{"compound": "the gas-phase reaction SeCl(NHtBu) → SeCl + NHtBu", "method": "a collision-limit estimate on CCSD(T)//PBE0-D3(BJ)", "remark": "not checked against measurements", "log10 k_∞ (s⁻¹), upper bound, 200 °C": -9.0, "log10 k_∞ (s⁻¹), upper bound, 300 °C": -4.2, "log10 k_∞ (s⁻¹), upper bound, 400 °C": -0.8}
{"compound": "the gas-phase reaction LaCl3(OMe2) → LaCl3 + Me2O", "method": "a collision-limit estimate on CCSD(T)//PBE0-D3(BJ)", "remark": "not checked against measurements", "log10 k_∞ (s⁻¹), upper bound, 200 °C": 4.5, "log10 k_∞ (s⁻¹), upper bound, 300 °C": 6.8, "log10 k_∞ (s⁻¹), upper bound, 400 °C": 8.5}
{"compound": "the gas-phase reaction Ni(CO)3(OH2) → Ni(CO)2(OH2) + CO", "method": "a collision-limit estimate on r2SCAN-D4//PBE0-D3(BJ)", "remark": "not checked against measurements", "log10 k_∞ (s⁻¹), upper bound, 200 °C": 2.7, "log10 k_∞ (s⁻¹), upper bound, 300 °C": 5.3, "log10 k_∞ (s⁻¹), upper bound, 400 °C": 7.1}
{"compound": "gas-phase reaction Si(OMe)3(OiPr) → Si(OMe)2(OiPr) + OMe", "method": "a collision-limit estimate on CCSD(T)//PBE0-D3(BJ)", "remark": "not checked against measurements", "log10 k_∞ (s⁻¹), upper bound, 200 °C": -38.4, "log10 k_∞ (s⁻¹), upper bound, 300 °C": -28.3, "log10 k_∞ (s⁻¹), upper bound, 400 °C": -21.1}